{"compound": "TiSi", "space_group": "#65", "system": "(010) face, 6.2 Å thick film", "method": "PBE", "remark": "doubtful: it includes the strain energy of another functional's geometry", "surface energy [J/m2]": 1.09}
{"compound": "VWGe2Si2", "space_group": "#123", "system": "(110) face, 6.8 Å thick film", "method": "PET-OMAD-S (machine-learned potential)", "surface energy [J/m2]": 1.96}
{"compound": "BaMoS3", "space_group": "P63/mmc", "system": "(10-10) surface, 17.3 Å film", "method": "PBEsol", "surface energy [J/m2]": 0.31}
{"compound": "IrCo3", "space_group": "#36", "system": "(110) face, 4.4 Å thick film", "method": "SevenNet-0 (machine-learned potential)", "remark": "doubtful", "surface energy [J/m2]": 2.19}
{"compound": "AgAlS2", "space_group": "#156", "system": "(11-20) face, 5.2 Å thick film", "method": "r2SCAN", "remark": "doubtful: it includes the strain energy of another functional's geometry", "surface energy [J/m2]": 0.63}
{"compound": "4H hexagonal Ag", "system": "(0001) face, 7.0 Å thick film", "experimental value": "Ag (Fm-3m): mean surface energy 1.13 J/m²", "method": "WC", "remark": "doubtful: it includes the strain energy of another functional's geometry", "surface energy [J/m2]": 1.03}
{"compound": "NaReO4", "space_group": "#88", "system": "(001) face, 8.7 Å thick film", "method": "optB88-vdW", "remark": "doubtful: it includes the strain energy of another functional's geometry", "surface energy [J/m2]": 0.36}
{"compound": "ferroelectric LiTaO3", "system": "(11-20) face, 5.1 Å thick film", "method": "MACE-MPA-0+D3(BJ) (machine-learned potential)", "surface energy [J/m2]": 1.32}
{"compound": "Pt3Cu", "space_group": "#47", "system": "(110) face, 4.5 Å thick film", "method": "MEAM (force field)", "surface energy [J/m2]": 1.66}
{"compound": "CdPbSeTe", "space_group": "#156", "system": "(11-20) face, 11.6 Å thick film", "method": "optB88-vdW", "remark": "doubtful: it includes the strain energy of another functional's geometry", "surface energy [J/m2]": 0.25}
{"compound": "Hf4N3", "space_group": "#139", "system": "(100) face, 4.5 Å thick film", "method": "PBEsol", "surface energy [J/m2]": 1.80}
{"compound": "ordered Sc0.5Al0.5N", "space_group": "#33", "system": "(010) face, 13.7 Å thick film", "method": "LDA", "remark": "doubtful: it includes the strain energy of another functional's geometry", "surface energy [J/m2]": 2.09}
{"compound": "K2NiF4-type Ba2PbO4", "system": "(001) face, 13.4 Å thick film", "method": "revPBE+D3(BJ)", "remark": "doubtful: it includes the strain energy of another functional's geometry", "surface energy [J/m2]": 0.79}
{"compound": "Ba4In2S5Te2", "space_group": "P4/mbm", "system": "(100) surface, 12.7 Å film", "method": "PBE", "surface energy [J/m2]": 0.37}
{"compound": "Pd3In", "space_group": "#221", "system": "(111) face, 6.8 Å thick film", "method": "r2SCAN", "remark": "doubtful: it includes the strain energy of another functional's geometry", "surface energy [J/m2]": 1.18}
{"compound": "PbI2", "space_group": "#136", "system": "(001) face, 11.8 Å thick film", "method": "PBE", "remark": "doubtful: it includes the strain energy of another functional's geometry", "surface energy [J/m2]": 0.14}
{"compound": "NiCu6", "space_group": "#12", "system": "(100) face, 8.4 Å thick film", "method": "SevenNet-l3i5 (machine-learned potential)", "surface energy [J/m2]": 1.52}
{"compound": "SnIn", "space_group": "#12", "system": "(010) face, 11.8 Å thick film", "method": "PBE", "remark": "doubtful: it includes the strain energy of another functional's geometry", "surface energy [J/m2]": 0.32}
{"compound": "TiIrSi2", "space_group": "#11", "system": "(010) face, 4.0 Å thick film", "method": "r2SCAN", "remark": "doubtful: it includes the strain energy of another functional's geometry", "surface energy [J/m2]": 1.47}
{"compound": "α-cristobalite SiO2", "space_group": "#92", "system": "(100) face, 5.1 Å thick film", "experimental value": "SiO2 (amorphous): mean surface energy 0.26 J/m² (siloxane (Si-O-Si) surface)", "method": "PBE", "surface energy [J/m2]": 0.63}
{"compound": "PbAs2O6", "space_group": "#162", "system": "(11-20) face, 5.0 Å thick film", "method": "RPBE", "remark": "doubtful: it includes the strain energy of another functional's geometry", "surface energy [J/m2]": 0.19}
{"compound": "Hg2ZnSTe2", "space_group": "Imm2", "system": "(010) surface, 8.8 Å film", "method": "PBE+D3", "remark": "doubtful: it includes the strain energy of another functional's geometry", "surface energy [J/m2]": 0.32}
{"compound": "InBeN", "space_group": "Cmce", "system": "(001) surface, 10.1 Å film", "method": "PBEsol", "surface energy [J/m2]": 1.63}
{"compound": "BaAu2PbO4", "space_group": "#12", "system": "(010) face, 3.8 Å thick film", "method": "revPBE", "remark": "doubtful: it includes the strain energy of another functional's geometry", "surface energy [J/m2]": 0.34}